crystal	symmetry	functional	formation energy from the elements [eV/atom]
orthorhombic Ni5Pt3	Cmmm	DFT-r2SCAN	-0.10